Simulation summary

We ran PBE on the (010) surface of InGa2Al2As5 in Cm (8.2 Å film) and found that its calculated smallest direct gap is 1.144 eV.